Simulation summary

With HISS, we obtain for Zn on Zr's site in monoclinic ZrO2 (P21/c) (net spin 0 μB at charge 0 and 1 μB at charge -1) (remark: one charge is never the lowest (negative U); one vibration describes it poorly; such values missed their lab check) an effective phonon energy (charge 0, along the 0/-1 configuration coordinate) of 91 meV and an effective phonon energy (charge -1, along the 0/-1 configuration coordinate) of 30 meV.
Calculations on As on N's site next to a vacancy of N in wurtzite GaN (P63mc) (net spin 1 μB at charge +2 and 0 μB at charge +1) with r²SCAN (remark: one charge is never the lowest (negative U); one charge would lose its carrier to a band; such values missed their lab check) yield an effective phonon energy (charge +2, along the +2/+1 configuration coordinate) of 19 meV, a relaxation energy (charge +1, from the geometry of charge +2) of 0.68 eV, a Huang Rhys factor (charge +1, from the geometry of charge +2) of 24, an effective phonon energy (charge +1, along the +2/+1 configuration coordinate) of 24 meV and an emission width at 0 K (electron capture at charge +2) of 0.38 eV.
Calculations on an indium monovacancy adjacent to magnesium at the indium position in bixbyite In₂O₃ (6-fold O-coordinated In site (mean distance 2.18 Å) and 6-fold O-coordinated In site (mean distance 2.19 Å), total magnetic moment 4 μB for q = +2 and 3 μB for q = +1) with HSE (remark: the same atoms are lower as another defect; such values missed their lab check) yield an effective phonon energy (charge +2, along the +2/+1 configuration coordinate) of 26 meV, a relaxation energy (charge +1, from the geometry of charge +2) of 1.06 eV, a Huang Rhys factor (charge +1, from the geometry of charge +2) of 31, an effective phonon energy (charge +1, along the +2/+1 configuration coordinate) of 30 meV and an emission width at 0 K (electron capture at charge +2) of 0.46 eV.
With HSE, we obtain for lutetium at the hafnium position adjacent to lutetium at the hafnium position in monoclinic HfO₂ (total magnetization (μB): 1 for q = +1, 0 for q = 0) (remark: such values missed their lab check) an effective phonon energy (charge +1, along the +1/0 configuration coordinate) of 24 meV, a relaxation energy (charge 0, from the geometry of charge +1) of 1.29 eV, a Huang Rhys factor (charge 0, from the geometry of charge +1) of 41, an effective phonon energy (charge 0, along the +1/0 configuration coordinate) of 27 meV and an emission width at 0 K (electron capture at charge +1) of 0.53 eV.
Calculations on Cu on Ti's site in anatase TiO2 (I41/amd) (net spin 4 μB at charge +1 and 3 μB at charge 0) with DD-r²SCAN (remark: the same atoms are lower as another defect; such values missed their lab check) yield an effective phonon energy (charge +1, along the +1/0 configuration coordinate) of 36 meV, a relaxation energy (charge 0, from the geometry of charge +1) of 1.14 eV, a Huang Rhys factor (charge 0, from the geometry of charge +1) of 26, an effective phonon energy (charge 0, along the +1/0 configuration coordinate) of 38 meV and an emission width at 0 K (electron capture at charge +1) of 0.52 eV.
With DD-r²SCAN, we obtain for carbon at the silicon position adjacent to boron at the silicon position in β-Si₃N₄ (P6₃/m) (net magnetization 2 μB (q = +1), 1 μB (q = 0), metastable geometry for q = +1) (remark: such values missed their lab check) an effective phonon energy (charge +1, along the +1/0 configuration coordinate) of 57 meV, a relaxation energy (charge 0, from the geometry of charge +1) of 1.16 eV, a Huang Rhys factor (charge 0, from the geometry of charge +1) of 16, an effective phonon energy (charge 0, along the +1/0 configuration coordinate) of 68 meV and an emission width at 0 K (electron capture at charge +1) of 0.70 eV.
With HISS, we obtain for hydrogen at an interstitial site adjacent to fluorine at the oxygen position in low quartz (SiO₂) (total magnetization (μB): 1 for q = +1, 0 for q = 0) (remark: one charge is never the lowest (negative U); one vibration describes it poorly; such values missed their lab check) an effective phonon energy (charge +1, along the +1/0 configuration coordinate) of 50 meV, a Huang Rhys factor (charge 0, from the geometry of charge +1) of 81, an effective phonon energy (charge 0, along the +1/0 configuration coordinate) of 53 meV and an emission width at 0 K (electron capture at charge +1) of 0.67 eV.
With r²SCAN, we obtain for nitrogen at the oxygen position in MgO (Fm-3m) (total magnetization (μB): 1 for q = +4, 0 for q = +3) (remark: it has rearranged away from the named sites; the spin is unsure; an unsure charge correction; one charge would lose its carrier to a band; such values missed their lab check) an effective phonon energy (charge +4, along the +4/+3 configuration coordinate) of 65 meV, a relaxation energy (charge +3, from the geometry of charge +4) of 1.58 eV, a Huang Rhys factor (charge +3, from the geometry of charge +4) of 24, an effective phonon energy (charge +3, along the +4/+3 configuration coordinate) of 61 meV and an emission width at 0 K (electron capture at charge +4) of 0.81 eV.